Relaxed structures from a DFT study of these cases:
- an N dangling bond (backed by three Ga) with O in place of the N near the interface of SiO2 on the polar faces of Al0.25Ga0.75N
- an N dangling bond (backed by three Ga) near the interface of SiO2 on the polar faces of Al0.25Ga0.75N

They can include metastable forms and reference structures, such as a clean host or a free molecule. Learned potentials proposed many of the starting structures, and made any amorphous part.

A periodic cell (Al20Ga59H5N74O74Si33), relaxed in r2SCAN:
265
Lattice="11.4786 0 0 -0.4415 11.4701 0 0.8757 -0.6175 24.9292" pbc="T T T"
N 2.304 8.835 0.45
N 8.494 7.17 0.493
N 4.631 11.075 0.588
N 9.39 4.136 0.683
N 6.251 4.865 0.749
N 3.302 5.706 0.723
N 0.163 6.436 0.711
N 5.425 7.924 0.692
N 1.036 3.384 0.848
N 10.753 9.559 0.848
N 7.787 10.334 0.849
N 1.871 0.404 0.87
N 10.353 1.13 0.928
O 7.226 1.913 1.045
N 4.148 2.68 0.95
Ga 10.295 7.705 1.235
Ga 4.102 9.3 1.217
Ga 6.796 0.093 1.333
Ga 3.738 0.839 1.313
Ga 11.152 4.689 1.339
Ga 8.033 5.401 1.257
Ga 1.927 7.023 1.271
Ga 7.221 8.515 1.309
Al 1.052 10.055 1.287
Ga 9.015 2.393 1.427
Ga 2.792 3.962 1.424
Al 5.028 6.161 1.377
Al 9.486 10.85 1.446
Al 0.584 1.648 1.456
Ga 5.902 3.171 1.529
N 8.038 5.447 3.247
N 10.278 7.719 3.215
N 4.11 9.225 3.221
N 1.104 9.979 3.204
N 6.777 0.083 3.296
N 3.726 0.852 3.287
N 0.627 1.641 3.32
N 11.172 4.687 3.285
N 5.012 6.215 3.279
N 1.978 7.01 3.258
N 7.164 8.483 3.259
N 9.449 10.794 3.317
N 8.986 2.407 3.367
N 5.905 3.209 3.434
N 2.81 3.993 3.359
Ga 1.95 0.325 3.88
Ga 10.33 1.121 3.942
Ga 1.033 3.432 3.947
Ga 9.397 4.212 3.936
Al 6.324 4.978 3.932
Al 3.267 5.745 3.909
Ga 0.168 6.479 3.875
Ga 8.519 7.221 3.896
Al 5.428 7.987 3.866
Al 2.387 8.759 3.884
Ga 10.786 9.498 3.869
Ga 7.662 10.274 3.918
Ga 4.578 11.02 3.918
Ga 7.213 1.868 3.959
Ga 4.119 2.65 3.956
N 1.941 0.34 5.826
N 6.331 4.976 5.826
N 3.237 5.756 5.812
N 5.419 8.027 5.78
N 2.409 8.739 5.812
N 10.78 9.512 5.817
N 10.325 1.112 5.874
N 7.196 1.838 5.902
N 4.116 2.649 5.894
N 0.998 3.444 5.88
N 9.447 4.217 5.881
N 0.191 6.451 5.851
N 8.528 7.247 5.851
N 7.627 10.31 5.877
N 4.603 11.008 5.886
Al 1.932 6.983 6.423
Al 6.77 0.089 6.486
Ga 3.703 0.839 6.483
Ga 0.622 1.623 6.479
Ga 8.983 2.398 6.46
Ga 5.903 3.186 6.49
Ga 2.784 3.96 6.461
Al 11.188 4.698 6.459
Ga 8.085 5.466 6.525
Ga 5.014 6.249 6.508
Ga 10.309 7.743 6.463
Ga 7.18 8.507 6.5
Al 4.146 9.256 6.454
Ga 1.061 10.031 6.46
Ga 9.436 10.779 6.454
N 11.19 4.669 8.344
N 1.935 6.962 8.326
N 6.766 0.108 8.384
N 3.677 0.886 8.439
N 0.657 1.578 8.423
N 8.982 2.386 8.38
N 5.871 3.228 8.446
N 2.815 3.92 8.396
N 10.284 7.772 8.412
N 4.184 9.232 8.37
N 1.074 10.095 8.427
N 9.445 10.767 8.392
N 8.042 5.446 8.477
N 5.065 6.248 8.504
N 7.139 8.482 8.467
Al 4.122 2.677 8.945
Ga 0.125 6.465 8.948
Ga 2.386 8.76 8.924
Ga 10.315 1.103 8.979
Ga 7.213 1.91 9.028
Ga 1.037 3.392 9.044
Ga 9.423 4.166 9.025
Ga 3.278 5.686 9.037
Ga 7.664 10.283 9.008
Ga 4.567 11.044 9.032
Al 1.963 0.37 9.055
Al 6.325 4.951 9.138
Ga 8.522 7.242 9.11
Ga 10.785 9.538 9.081
Al 5.428 8.009 9.156
N 4.091 2.729 10.782
N 10.306 1.12 10.884
N 9.439 4.104 10.936
N 0.16 6.49 10.873
N 2.367 8.687 10.861
N 7.7 10.291 10.927
N 1.997 0.391 11.006
N 7.26 1.916 10.98
N 0.998 3.309 10.99
N 3.208 5.722 11.025
N 4.538 11.024 11.022
N 6.321 4.933 11.1
N 8.543 7.245 11.052
N 10.835 9.579 11.083
Al 1.881 6.954 11.197
N 5.349 8.08 11.15
Ga 6.8 0.113 11.528
Ga 3.81 1.003 11.514
Ga 11.204 4.673 11.527
Ga 9.44 10.832 11.542
Al 0.555 1.54 11.569
Al 9.026 2.369 11.563
Ga 5.824 3.083 11.583
Ga 1.185 10.053 11.585
Ga 2.754 3.892 11.66
Ga 8.166 5.408 11.666
Ga 10.337 7.741 11.75
Ga 7.224 8.54 11.693
Al 3.949 9.337 11.662
Ga 4.98 6.215 11.804
O 5.07 1.973 13.035
O 2.671 9.76 13.112
O 11.717 0.952 13.187
H 2.804 3.783 13.179
O 6.948 -0.065 13.299
O 9.311 2.129 13.256
O 11.395 5.139 13.267
H 10.544 7.856 13.264
O 8.698 5.258 13.382
O 7.529 8.912 13.464
O 4.99 6.031 13.631
O 9.091 11.033 13.749
Si 10.299 1.079 13.967
Si 7.505 10.407 14.049
Si 10.088 5.237 14.192
Si 5.206 2.272 14.646
O 3.271 7.698 14.603
Si 3.004 9.282 14.681
O 6.384 3.414 14.764
O 4.397 10.044 14.91
Si 4.137 6.361 14.96
O 3.733 2.719 15.149
O 10.153 3.998 15.224
O 2.994 5.234 15.246
O 10.102 6.55 15.179
O 10.628 1.456 15.503
O 5.613 1.018 15.568
O 6.922 10.474 15.57
O 1.153 3.237 15.683
Si 2.687 3.75 15.823
O 1.891 9.544 15.825
O 7.753 5.591 15.89
Si 5.375 10.917 15.859
Si 11.067 2.953 16.015
Si 7.12 4.077 16.061
O 5.038 6.598 16.329
Si 8.948 6.669 16.287
O 8.637 8.267 16.517
O 10.921 9.657 16.648
O 8.13 3.01 16.739
O 5.915 4.279 17.133
Si 0.968 9.39 17.167
O 4.878 10.567 17.348
O 2.969 3.783 17.393
Si 9.472 9.393 17.351
O 10.62 3.065 17.581
O 8.614 10.747 17.629
Si 5.58 5.775 17.657
O 9.463 6.181 17.746
O 1.068 7.929 17.909
Si 9.062 2.969 18.077
O 1.438 10.529 18.243
O 6.911 6.287 18.484
Si 3.124 4.613 18.748
O 4.378 5.646 18.72
O 9.873 8.909 18.85
Si 5.366 -0.455 18.902
O 8.877 1.591 18.877
Si 8.419 5.783 18.923
Si 8.469 0.04 18.959
O 1.819 5.54 18.977
O 4.48 0.895 19.11
O 8.567 4.169 19.064
O 6.894 -0.067 19.162
Si 1.372 7.066 19.277
Si 1.682 -0.371 19.765
O 3.393 3.438 19.813
O 4.444 9.729 19.786
O 2.088 1.183 19.954
O 2.592 7.821 20.02
Si 3.573 1.856 20.073
Si 9.948 9.839 20.188
O 11.186 10.867 20.184
O 8.891 6.5 20.288
O 11.564 6.888 20.268
O 8.651 10.782 20.269
Si 3.266 9.113 20.72
O 2.147 10.279 20.821
Si 10.176 7.124 21.057
O 10.035 8.717 21.327
O 4.314 1.88 21.504
O 5.781 -0.269 22.069
O 3.646 8.661 22.241
Si 5.23 1.141 22.586
O 10.099 6.456 22.563
O 5.377 4.187 23.241
O 1.566 7.301 23.243
O 6.146 8.647 23.18
O 10.219 1.917 23.346
O 11.478 4.283 23.298
O 2.768 4.689 23.347
O 6.418 1.909 23.374
O 8.778 4.095 23.376
O 7.402 6.261 23.397
O 1.545 0.871 23.507
O 4.683 6.606 23.542
Ga 6.034 10.395 23.52
O 8.213 -0.549 23.593
O 8.741 8.331 23.583
Si 2.706 8.373 23.551
O 10.348 10.342 23.613
O 4.125 0.628 23.736
Ga 7.033 3.653 23.728
Ga 1.205 5.563 23.684
Si 8.957 6.743 23.68
O 1.996 9.849 23.675
Si 10.206 3.45 23.787
Si 4.22 5.066 23.848
Si 6.153 7.237 23.841
Ga 11.272 0.589 23.871
Si 2.71 -0.07 24.037
Si 8.872 9.862 24.003
H 1.939 2.754 24.751
H 11.574 9.038 24.756
H 5.133 2.101 24.866

A periodic cell (Al20Ga59H5N74O74Si33, charge +2), relaxed in r2SCAN:
265
Lattice="11.4786 0 0 -0.4415 11.4701 0 0.8757 -0.6175 24.9292" pbc="T T T"
N 2.314 8.82 0.449
N 8.503 7.158 0.495
N 4.64 11.063 0.597
N 9.4 4.125 0.691
N 3.313 5.692 0.727
N 0.172 6.423 0.713
N 5.432 7.912 0.692
N 6.261 4.857 0.754
N 1.886 0.393 0.873
N 10.363 1.116 0.934
N 4.155 2.664 0.95
N 1.045 3.372 0.855
N 10.761 9.543 0.855
N 7.794 10.32 0.858
O 7.233 1.9 1.053
Ga 10.303 7.691 1.234
Ga 4.109 9.285 1.218
Ga 6.808 0.078 1.338
Ga 3.746 0.825 1.321
Ga 11.163 4.677 1.339
Ga 8.047 5.392 1.261
Ga 1.935 7.013 1.27
Ga 7.23 8.5 1.308
Al 1.062 10.041 1.283
Ga 9.026 2.378 1.423
Ga 2.8 3.949 1.428
Al 5.036 6.154 1.381
Al 9.496 10.834 1.446
Al 0.596 1.635 1.456
Ga 5.91 3.159 1.527
N 10.287 7.707 3.22
N 4.118 9.214 3.226
N 1.112 9.969 3.207
N 6.784 0.071 3.306
N 3.734 0.842 3.295
N 0.635 1.629 3.326
N 11.181 4.678 3.292
N 8.047 5.435 3.255
N 5.021 6.204 3.285
N 1.986 7 3.263
N 7.172 8.47 3.264
N 9.457 10.781 3.323
N 8.995 2.394 3.373
N 5.912 3.198 3.437
N 2.819 3.981 3.365
Ga 1.959 0.311 3.881
Ga 10.341 1.106 3.941
Ga 1.043 3.42 3.948
Ga 9.407 4.2 3.934
Al 6.33 4.968 3.935
Al 3.275 5.735 3.91
Ga 0.179 6.47 3.875
Ga 8.528 7.211 3.896
Al 5.435 7.977 3.868
Al 2.395 8.748 3.885
Ga 10.797 9.485 3.866
Ga 7.672 10.258 3.918
Ga 4.585 11.006 3.92
Ga 7.221 1.857 3.957
Ga 4.127 2.639 3.958
N 1.945 0.333 5.833
N 6.335 4.967 5.833
N 3.242 5.75 5.819
N 5.424 8.02 5.787
N 2.412 8.733 5.82
N 10.785 9.506 5.822
N 10.329 1.103 5.881
N 7.201 1.83 5.907
N 4.121 2.641 5.9
N 1.005 3.437 5.886
N 9.453 4.208 5.889
N 0.195 6.447 5.859
N 8.534 7.239 5.859
N 7.634 10.3 5.884
N 4.606 11.002 5.893
Al 1.938 6.979 6.425
Al 6.772 0.079 6.486
Ga 3.708 0.832 6.484
Ga 0.628 1.616 6.48
Ga 8.987 2.388 6.46
Ga 5.908 3.177 6.489
Ga 2.792 3.954 6.458
Al 11.197 4.694 6.457
Ga 8.089 5.457 6.521
Ga 5.018 6.243 6.508
Ga 10.315 7.736 6.461
Ga 7.182 8.498 6.5
Al 4.149 9.249 6.458
Ga 1.066 10.024 6.463
Ga 9.44 10.768 6.455
N 1.935 6.961 8.337
N 6.77 0.101 8.39
N 3.679 0.883 8.444
N 0.656 1.575 8.429
N 8.984 2.38 8.385
N 2.816 3.918 8.402
N 11.193 4.67 8.351
N 10.286 7.775 8.423
N 4.186 9.229 8.377
N 1.073 10.093 8.436
N 9.448 10.763 8.4
N 5.872 3.221 8.451
N 8.043 5.443 8.48
N 5.066 6.244 8.509
N 7.141 8.478 8.475
Al 4.125 2.669 8.945
Ga 0.133 6.464 8.945
Ga 2.389 8.761 8.933
Ga 10.32 1.097 8.986
Ga 7.214 1.903 9.031
Ga 1.042 3.385 9.037
Ga 9.425 4.161 9.021
Ga 3.281 5.685 9.037
Ga 7.669 10.279 9.016
Ga 4.566 11.039 9.038
Al 1.968 0.367 9.065
Al 6.323 4.946 9.137
Ga 8.524 7.237 9.105
Ga 10.794 9.539 9.094
Al 5.425 8.005 9.163
N 4.08 2.738 10.789
N 10.3 1.119 10.89
N 9.442 4.103 10.935
N 0.148 6.507 10.882
N 2.365 8.693 10.87
N 7.7 10.291 10.934
N 1.996 0.4 11.015
N 7.255 1.916 10.982
N 0.984 3.315 10.991
N 3.201 5.724 11.031
N 4.533 11.027 11.026
N 6.317 4.929 11.102
N 8.534 7.25 11.057
N 10.835 9.591 11.114
Al 1.88 6.966 11.209
N 5.346 8.08 11.159
Ga 6.788 0.113 11.532
Ga 3.809 1.007 11.54
Ga 11.199 4.681 11.527
Al 0.551 1.539 11.578
Al 9.016 2.367 11.576
Ga 5.821 3.083 11.593
Ga 2.751 3.901 11.639
Ga 1.199 10.067 11.626
Ga 9.427 10.839 11.588
Ga 8.145 5.408 11.663
Ga 10.325 7.748 11.731
Ga 7.208 8.547 11.706
Al 3.945 9.343 11.674
Ga 4.976 6.22 11.816
O 5.059 1.957 13.024
O 2.643 9.787 13.11
O 11.708 0.945 13.19
H 2.728 3.779 13.173
O 6.945 -0.06 13.299
O 9.315 2.143 13.264
O 11.389 5.15 13.263
H 10.463 7.871 13.272
O 8.703 5.23 13.367
O 7.532 8.922 13.468
O 4.988 6.013 13.632
O 9.083 11.043 13.744
Si 10.296 1.089 13.981
Si 7.494 10.416 14.065
Si 10.089 5.233 14.2
O 3.263 7.7 14.544
Si 5.19 2.269 14.641
O 6.377 3.401 14.745
Si 2.989 9.282 14.678
O 4.39 10.036 14.886
Si 4.119 6.365 14.95
O 3.712 2.738 15.105
O 10.079 6.571 15.146
O 10.159 4.013 15.238
O 2.966 5.242 15.22
O 10.623 1.466 15.511
O 5.575 1.013 15.565
O 6.901 10.483 15.576
O 1.146 3.242 15.691
Si 2.679 3.761 15.82
O 7.742 5.596 15.844
O 1.885 9.529 15.824
Si 5.347 10.911 15.859
Si 11.066 2.958 16.038
Si 7.107 4.08 16.044
O 5.005 6.609 16.322
Si 8.92 6.681 16.274
O 8.622 8.278 16.495
O 10.914 9.646 16.636
O 8.123 3.023 16.724
O 5.9 4.294 17.105
Si 0.957 9.38 17.168
Si 9.464 9.397 17.343
O 4.837 10.549 17.338
O 2.99 3.794 17.38
O 10.606 3.075 17.592
Si 5.565 5.785 17.648
O 8.613 10.754 17.613
O 9.447 6.179 17.719
O 1.06 7.918 17.903
Si 9.042 2.974 18.075
O 1.423 10.518 18.244
O 6.905 6.3 18.453
Si 3.123 4.615 18.747
O 4.378 5.646 18.724
O 9.856 8.904 18.84
Si 5.346 -0.456 18.888
Si 8.454 0.041 18.942
O 8.857 1.593 18.867
Si 8.407 5.789 18.908
O 1.813 5.536 18.971
O 6.876 -0.065 19.125
O 4.462 0.895 19.092
O 8.542 4.176 19.055
Si 1.367 7.061 19.274
Si 1.659 -0.38 19.763
O 3.38 3.433 19.807
O 4.436 9.745 19.802
O 2.064 1.176 19.942
O 2.588 7.816 20.017
Si 3.547 1.848 20.05
Si 9.923 9.835 20.179
O 11.165 10.859 20.183
O 8.885 6.499 20.273
O 11.56 6.892 20.266
O 8.625 10.778 20.255
Si 3.25 9.112 20.716
O 2.129 10.275 20.825
Si 10.168 7.124 21.046
O 10.008 8.714 21.323
O 4.284 1.851 21.491
O 5.859 -0.241 22.068
O 3.644 8.673 22.243
Si 5.212 1.14 22.567
O 10.1 6.451 22.556
O 5.385 4.167 23.239
O 1.579 7.279 23.24
O 6.133 8.636 23.182
O 6.391 1.942 23.349
O 11.493 4.261 23.303
O 10.214 1.898 23.367
O 8.801 4.095 23.376
O 2.773 4.658 23.358
O 7.407 6.237 23.402
O 1.556 0.866 23.521
O 4.7 6.575 23.53
Si 2.705 8.364 23.548
Ga 6.039 10.378 23.541
O 8.216 -0.558 23.61
O 8.724 8.317 23.594
O 10.354 10.323 23.627
O 4.144 0.575 23.716
Ga 7.06 3.696 23.731
Ga 1.213 5.546 23.678
Si 8.965 6.729 23.676
O 1.979 9.83 23.692
Si 10.221 3.435 23.792
Si 6.161 7.223 23.84
Ga 11.282 0.572 23.865
Si 4.22 5.048 23.857
Si 2.713 -0.091 24.039
Si 8.876 9.847 24.009
H 1.948 2.743 24.758
H 11.582 9.021 24.762
H 5.133 2.086 24.865

A periodic cell (Al20Ga59H5N74O74Si33, charge +1, net moment 1 μB), relaxed in r2SCAN:
265
Lattice="11.4786 0 0 -0.4415 11.4701 0 0.8757 -0.6175 24.9292" pbc="T T T"
N 2.309 8.832 0.442
N 8.5 7.172 0.492
N 4.636 11.075 0.592
N 9.395 4.137 0.68
N 6.258 4.869 0.746
N 3.31 5.702 0.722
N 0.168 6.435 0.707
N 5.429 7.924 0.687
N 1.04 3.383 0.849
N 10.757 9.558 0.849
N 7.791 10.334 0.85
N 1.879 0.405 0.867
N 10.358 1.129 0.926
N 4.151 2.676 0.944
O 7.227 1.914 1.036
Ga 10.301 7.705 1.235
Ga 4.104 9.297 1.219
Ga 6.804 0.093 1.34
Ga 3.741 0.836 1.322
Ga 11.158 4.688 1.339
Ga 8.045 5.404 1.262
Ga 1.929 7.023 1.27
Ga 7.227 8.515 1.31
Al 1.056 10.054 1.286
Ga 9.02 2.392 1.423
Ga 2.794 3.959 1.428
Al 5.033 6.165 1.379
Al 9.491 10.849 1.448
Al 0.589 1.647 1.456
Ga 5.906 3.171 1.525
N 8.043 5.447 3.248
N 10.284 7.718 3.215
N 4.115 9.225 3.22
N 1.109 9.979 3.202
N 6.781 0.083 3.299
N 3.731 0.852 3.29
N 0.632 1.64 3.321
N 11.177 4.687 3.286
N 5.018 6.215 3.278
N 1.983 7.01 3.256
N 7.169 8.483 3.259
N 9.454 10.793 3.319
N 8.99 2.406 3.364
N 5.909 3.21 3.429
N 2.815 3.992 3.36
Ga 1.954 0.324 3.882
Ga 10.334 1.121 3.942
Ga 1.037 3.431 3.948
Ga 9.402 4.211 3.935
Al 6.328 4.978 3.933
Al 3.271 5.745 3.909
Ga 0.174 6.479 3.875
Ga 8.525 7.222 3.896
Al 5.433 7.987 3.867
Al 2.391 8.758 3.884
Ga 10.791 9.498 3.868
Ga 7.668 10.273 3.92
Ga 4.583 11.019 3.92
Ga 7.218 1.87 3.959
Ga 4.124 2.65 3.958
N 1.945 0.34 5.828
N 6.335 4.976 5.827
N 3.241 5.756 5.813
N 5.423 8.027 5.781
N 2.413 8.739 5.813
N 10.784 9.513 5.818
N 10.328 1.112 5.877
N 7.2 1.838 5.903
N 4.121 2.649 5.894
N 1.002 3.444 5.882
N 9.451 4.217 5.883
N 0.195 6.452 5.853
N 8.533 7.247 5.853
N 7.632 10.309 5.879
N 4.607 11.009 5.888
Al 1.937 6.984 6.423
Al 6.774 0.088 6.486
Ga 3.707 0.839 6.483
Ga 0.626 1.622 6.479
Ga 8.987 2.398 6.46
Ga 5.907 3.185 6.489
Ga 2.789 3.96 6.459
Al 11.193 4.699 6.458
Ga 8.089 5.466 6.521
Ga 5.018 6.249 6.506
Ga 10.314 7.744 6.462
Ga 7.184 8.507 6.498
Al 4.15 9.256 6.454
Ga 1.066 10.031 6.46
Ga 9.44 10.779 6.455
N 11.193 4.671 8.348
N 1.939 6.963 8.329
N 6.771 0.107 8.386
N 3.682 0.886 8.44
N 0.66 1.578 8.425
N 8.986 2.386 8.385
N 5.875 3.226 8.447
N 2.819 3.921 8.397
N 10.289 7.775 8.416
N 4.189 9.232 8.371
N 1.077 10.096 8.429
N 9.45 10.768 8.395
N 8.045 5.446 8.478
N 5.069 6.247 8.504
N 7.144 8.482 8.469
Al 4.126 2.675 8.945
Ga 0.133 6.467 8.946
Ga 2.391 8.762 8.925
Ga 10.321 1.103 8.982
Ga 7.216 1.908 9.029
Ga 1.043 3.39 9.04
Ga 9.426 4.168 9.021
Ga 3.283 5.686 9.036
Ga 7.67 10.284 9.009
Ga 4.569 11.043 9.033
Al 1.968 0.37 9.059
Al 6.327 4.949 9.134
Ga 8.527 7.243 9.106
Ga 10.793 9.541 9.085
Al 5.43 8.009 9.156
N 4.091 2.732 10.784
N 10.308 1.121 10.888
N 9.448 4.102 10.941
N 0.161 6.497 10.876
N 2.371 8.691 10.861
N 7.704 10.291 10.928
N 2.001 0.395 11.01
N 7.261 1.916 10.983
N 0.997 3.311 10.988
N 3.21 5.723 11.025
N 4.54 11.025 11.023
N 6.324 4.931 11.1
N 8.545 7.247 11.053
N 10.84 9.586 11.093
Al 1.887 6.96 11.198
N 5.351 8.08 11.151
Ga 6.798 0.112 11.529
Ga 3.813 1.006 11.525
Ga 11.214 4.678 11.525
Al 0.558 1.539 11.575
Al 9.023 2.365 11.574
Ga 5.825 3.081 11.587
Ga 1.196 10.059 11.602
Ga 9.439 10.834 11.56
Ga 2.758 3.895 11.656
Ga 8.156 5.416 11.658
Ga 10.339 7.747 11.745
Ga 7.22 8.544 11.696
Al 3.951 9.34 11.665
Ga 4.979 6.219 11.807
O 5.068 1.962 13.031
O 2.66 9.766 13.109
O 11.718 0.948 13.189
H 2.781 3.784 13.178
O 6.951 -0.069 13.298
O 9.317 2.131 13.264
O 11.401 5.139 13.266
H 10.519 7.864 13.267
O 8.715 5.223 13.367
O 7.535 8.909 13.463
O 4.995 6.028 13.63
O 9.092 11.033 13.747
Si 10.303 1.077 13.975
Si 7.505 10.404 14.053
Si 10.104 5.227 14.202
Si 5.203 2.262 14.644
O 3.266 7.694 14.583
Si 2.996 9.277 14.678
O 6.385 3.401 14.757
O 4.392 10.035 14.899
Si 4.134 6.36 14.955
O 3.731 2.717 15.138
O 10.166 3.999 15.235
O 2.991 5.23 15.234
O 10.088 6.555 15.16
O 10.63 1.453 15.509
O 5.606 1.008 15.566
O 6.915 10.466 15.57
O 1.157 3.232 15.687
Si 2.691 3.749 15.821
O 1.882 9.537 15.818
O 7.751 5.585 15.859
Si 5.366 10.905 15.855
Si 11.075 2.946 16.028
Si 7.117 4.071 16.054
O 5.03 6.598 16.325
Si 8.934 6.669 16.278
O 8.625 8.264 16.506
O 10.909 9.649 16.639
O 8.134 3.013 16.734
O 5.913 4.281 17.123
Si 0.956 9.385 17.159
Si 9.46 9.39 17.345
O 4.865 10.55 17.342
O 2.981 3.787 17.388
O 10.622 3.064 17.588
O 8.602 10.744 17.621
Si 5.577 5.776 17.652
O 9.457 6.172 17.729
O 1.061 7.925 17.902
Si 9.061 2.967 18.077
O 1.424 10.523 18.235
O 6.914 6.288 18.469
Si 3.124 4.618 18.745
O 4.382 5.645 18.722
O 9.858 8.902 18.843
Si 5.353 -0.447 18.888
Si 8.457 0.04 18.95
O 8.877 1.587 18.873
Si 8.419 5.78 18.916
O 1.819 5.545 18.971
O 6.879 -0.045 19.144
O 4.46 0.901 19.081
O 8.562 4.167 19.062
Si 1.37 7.069 19.271
Si 1.659 -0.374 19.753
O 3.381 3.44 19.811
O 4.439 9.755 19.804
O 2.062 1.183 19.928
Si 3.545 1.853 20.041
O 2.591 7.827 20.012
Si 9.928 9.835 20.179
O 11.165 10.864 20.175
O 8.894 6.494 20.28
O 11.566 6.895 20.267
O 8.627 10.773 20.261
Si 3.252 9.122 20.715
O 2.13 10.285 20.816
Si 10.176 7.125 21.051
O 10.02 8.716 21.323
O 4.278 1.85 21.482
O 5.86 -0.233 22.071
O 3.641 8.683 22.241
Si 5.204 1.144 22.562
O 10.104 6.462 22.562
O 5.38 4.169 23.234
O 1.577 7.29 23.231
O 6.131 8.645 23.174
O 6.385 1.958 23.332
O 11.491 4.274 23.291
O 2.772 4.672 23.349
O 10.218 1.912 23.351
O 8.799 4.101 23.36
O 7.408 6.249 23.399
O 1.552 0.876 23.508
O 4.704 6.579 23.521
Si 2.699 8.376 23.547
Ga 6.037 10.385 23.546
O 8.213 -0.547 23.599
O 8.723 8.331 23.585
O 10.35 10.338 23.61
O 4.137 0.588 23.711
Ga 7.061 3.716 23.732
Ga 1.209 5.558 23.679
Si 8.965 6.746 23.679
O 1.975 9.844 23.679
Si 10.22 3.446 23.785
Si 6.161 7.235 23.838
Ga 11.277 0.586 23.867
Si 4.217 5.056 23.855
Si 2.706 -0.078 24.036
Si 8.875 9.862 24.003
H 1.942 2.754 24.752
H 11.576 9.037 24.758
H 5.123 2.098 24.859
